DFT results

Crystal & Space group & Case & Functional & Remark & Result \\
\hline
S1 Se5 Sn3 & Cm & freestanding sheet, number of layers: 1 & DFT (LDA) & doubtful & electron effective mass 0.32 m_e \\
NiSi & Pmmn & (010) surface, 4.9 Å film & DFT-PBEsol & - & γ$_{surf}$ 1.96 J m-2 \\